HSE06 ΔSCF on r2SCAN+rVV10 geometries gives a Zn atom (in C2H5OZn; bonded to O, and to 2 O of the surface) of the adsorbed product of the step O-ZnEt* + H2O2 → O-Zn(OEt)* + H2O (earlier: ZnEt2 binds at O-H and loses Et as C2H6) on hydroxylated wurtzite ZnO(0001) with a bridging OH density of 5.6 × 10¹⁴ cm⁻² (coverage 0.92 per nm²) (remark: not checked against measurements; the slab has an unscreened polarization field; the product may have lower forms) a core-level Zn 2p3/2 binding-energy shift relative to Zn bonded to 2 C in gaseous ZnEt2 of -3.87 eV. r2SCAN ΔSCF on r2SCAN+rVV10 geometries predicts that a surface Zn atom (bonded to 4 O; 2.5 Å below the adsorbate-free surface's top heavy atom) beside the adsorbed product of the step O-HfCl3* + H2O → O-HfCl2(OH)* + HCl (earlier: HfCl4 binds at O-H and loses Cl as HCl) on amorphous InGaZnO4 with 6.9 OH per nm² (coverage 0.86 per nm²) (remark: its lab check passed, but had no case like this; one small patch, and a learned potential made the glass; the surface is metastable, as it has a lower form; the product may have lower forms) has a ΔBE(Zn 2p3/2) vs. the substrate peak of 0.13 eV, an initial-state contribution to the substrate-referenced zinc 2p3/2 binding-energy shift of -0.06 eV and a core-hole screening contribution to the Zn 2p3/2 BE shift relative to the substrate signal of 0.19 eV.